Within HISS + one-dimensional multiphonon theory with HSE06 coupling, Cr on In's site in bixbyite In2O3 (Ia-3) (on the In site with 6 O neighbours at a mean 2.19 Å, net spin 2 μB at charge +1 and 3 μB at charge 0, in a metastable form at charge 0) (remark: the host also self-traps holes; such values missed their lab check badly, and real capture can be far faster) is found to have a direct NMP hole capture cross section, 300 K, charge state 0 of 8.9e-16 cm².
the gas-phase dissociative electron attachment e⁻ + 2-C4F8 → CF3CFCF⁻ + CF3 (parent molecule: (E)-octafluoro-2-butene) was studied in r2SCAN-D4//ωB97X-D3(BJ) (remark: not checked against measurements), where its thermochemical reaction threshold ΔE(0 K) equals 1.54 eV.
Within HSE, substitutional Sn on the In site (Sn_{In}) in GaInZnO4 (R3m, no. 160) (remark: a further charge may be stable; this method missed its lab check) is found to have a highest thermodynamically stable charge state of 1 e and a lowest charge state that is stable of 0.00 e.
gaseous TiCl3(OCH2CF3) (name: trichloro(2,2,2-trifluoroethoxo)titanium) was studied in ωB97M-V//ωB97X-D3(BJ) (remark: not checked against measurements), where its vertical ionization potential equals 11.48 eV, its adiabatic IE with rearrangement upon ionization equals 10.69 eV, its EA (vertical) equals 1.99 eV, its adiabatic EA equals 2.84 eV and its anion vertical electron detachment energy (VEDE) equals 3.47 eV.
decomposition of adsorbed Hf(NH2)Cl2 to adsorbed HfCl2 and adsorbed NH2 on Hf/N-terminated HfN(100) was studied in optB88-vdW//rev-vdW-DF2 (remark: this method puts whole depositions too far uphill; the program warned about an electronic state), where its ΔrE for separately adsorbed species equals 0.41 eV.
Within PBE0-D3(BJ)//ωB97X-D3(BJ), the gas-phase dissociative electron attachment e⁻ + BH → B + H⁻ (remark: not checked against measurements) is found to have a thermochemical reaction threshold ΔE(0 K) of 2.76 eV.
the gas-phase ligand exchange Rh(CH2CHCH2)3 + AlCl3 → Rh(CH2CHCH2)2Cl + Al(CH2CHCH2)Cl2 was studied in r2SCAN-D4//ωB97X-D3(BJ) (remark: not checked against measurements), where its enthalpy change of the reaction at 298 K equals 89.8 kJ mol⁻¹.
A C–In defect pair (C_{i}–In_{Si}) in c-Si (in its lowest form at each charge) was studied in HSE, where its thermodynamic transition level ε(0/-1) relative to the valence band maximum at a hydrostatic volumetric strain of -1.5% equals 0.628 eV, its thermodynamic transition level ε(0/-1) relative to the valence band maximum at a hydrostatic volumetric strain of +1.5% equals 0.649 eV, its ε(0/-1) − E_VBM at -2% (001) biaxial strain, lowest-energy orientation equals 0.476 eV, its ε(0/-1) − E_VBM at +2% (001) biaxial strain, lowest-energy orientation equals 0.458 eV, its defect level E(0/-1) − Ev in the most stable orientation, uniaxially stressed along [110] to -1% strain equals 0.556 eV and its defect level E(0/-1) − Ev in the most stable orientation, uniaxially stressed along [110] to +1% strain equals 0.595 eV.
Substitutional Mg on the Hf site (Mg_{Hf}) in ZrHfO4 (Pc, no. 7) (net spin 1 μB at charge +1 and 0 μB at charge 0, in a metastable form at charge 0) was studied in DD-r2SCAN (remark: the same atoms are lower as another defect; the host also self-traps holes; such values missed their lab check), where its vertical absorption energy for exciting a valence band electron to the defect at charge +1 equals 2.79 eV.
Within r²SCAN, Ca/Hf co-substituted wurtzite AlN with cation-site fractions of 8.33% Ca and 8.33% Hf ((0001) film at 0% biaxial strain, one quasi-random Al40Ca4Hf4N48 cell) (remark: not checked against measurements) is found to have a static dielectric constant perpendicular to c at fixed strain of 8.74 and an ε33^S (static) of 10.98.
Within RPBE, diffusion of fluorine along the Σ3 (111)[1-10] symmetrical tilt grain boundary in body-centered cubic molybdenum (remark: the same calculation in r2SCAN missed its lab check) is found to have an Ea along [1-10], with any defect formation energy included of 0.67 eV, an Ea along [11-2], with any defect formation energy included of 0.68 eV, a minimum activation energy over directions, referenced to bulk diffusion of -0.04 eV and a Qgb − Qv + E_seg (minimum over directions, E_seg < 0 for segregation) of -2.11 eV.
Within r²SCAN, substitutional C on the Al site (C_{Al}) in corundum (Al2O3) (charge -1, C3 symmetry, atom: the defect's C, with 3 O and 1 Al as neighbours) (remark: further local modes may be missing) is found to have a single-atom spring constant k_max along the stiffest direction with all other atoms clamped of 33.8 eV/Å², a self-force constant along the middle principal axis with the rest of the lattice frozen of 22.9 eV/Å² and an on-site force constant along the softest direction (all other atoms fixed) of 22.7 eV/Å².